DFT results

Q: What does r²SCAN give for MgPt9Sn2 (P4/mmm)?
A: The average volume per atom is 16 Å³ per atom.